r²SCAN predicts that NiRu2Pt8 (C2/m) has a C46 of 3.0 GPa.
r2SCAN+rVV10 predicts that C12H12Na2O14Rb2 (P-1) has an electron effective mass at 11° from the c axis of 7.8 m_0, a me* at 11° from the (010) plane normal of 20 m_0 and a me* (10° from a*) of 33 m_0.
r2SCAN+rVV10 predicts that K4AgBr6 (P4/mnc) has a distance between the nearest silver and bromine atoms of 2.60 angstrom and a distance between the nearest potassium and bromine atoms of 3.23 angstrom.
r²SCAN predicts that SmCo2Ge2 (I4/mmm) has a principal EFG component Vzz at the Co site of 2.48 ×10²¹ V/m², an EFG asymmetry parameter η at the Co site of 0.98, an absolute value of the nuclear quadrupole coupling constant of cobalt of 25.2 MHz, a highest nuclear quadrupole resonance frequency of cobalt of 4.84 MHz, a principal EFG component Vzz at the Ge site of 8.78 ×10²¹ V/m² and an EFG asymmetry parameter η at the Ge site of 0.07.